DFT results

rSCAN predicts that Bi2TiAlO6 (P4/mmm) (remark: doubtful: it includes the strain energy of another functional's geometry) has a formation energy of -2.21 eV/atom.
PBE predicts that Ge5Si3 (Pm) (remark: doubtful: it includes the strain energy of another functional's geometry) has a formation energy of 0.05 eV/atom.
PW91 predicts that B2 CoFe (Pm-3m) has a formation energy of -0.06 eV/atom.
PBEsol gives RuNiSi4 (C2/m) (remark: doubtful: it includes the strain energy of another functional's geometry) a formation energy of -0.45 eV/atom.
r²SCAN gives In2GaAlAs4 (P-4m2) a formation energy of -0.45 eV/atom.
rev-vdW-DF2 predicts that InPtAgGa (F-43m) has a formation energy of -0.05 eV/atom.
SevenNet-0+D3(BJ) (machine-learned potential) gives CdZn5Te6 (Amm2) (remark: doubtful: it relaxed to a cell whose proportions differ from the given one's by over 8%) a formation energy of -0.13 eV/atom.
r²SCAN gives TiWN2 (P3m1) (remark: doubtful: it includes the strain energy of another functional's geometry) a formation energy of -0.88 eV/atom.